{"formula": "aluminum indium scandium oxide (AlInSc2O6)", "sg": "Cm", "xc": "GGA-PBE", "remark": "doubtful: the cell and its end members may not have kept one structure", "energy of mixing from InScO3 and AlScO3 in the C2/m structure [meV/atom]": 82.28}